Al1 Ru4 Ti5 (P4/mmm, no. 123) by r2SCAN-L (remark: doubtful: it includes the strain energy of another functional's geometry) -> formation energy -0.68 eV per atom
Co2 Ni1 Pt1 (Pmma, no. 51) by PBEsol -> density of states within about 0.2 eV of the Fermi level 1.095 states/eV per atom, spin polarisation near the Fermi level -51.88 %, largest spin moment on one atom 1.718 μB
C8H20Cu2I2N4S4 (P-1) by HSE06+D3 -> theoretical band gap 3.31 eV
Al2 Ga3 P4 Sb1 (Imm2, no. 44) by PET-OMAD-S (machine-learned potential) -> lowest optical phonon at the zone centre (negative if imaginary) 53.99 cm⁻¹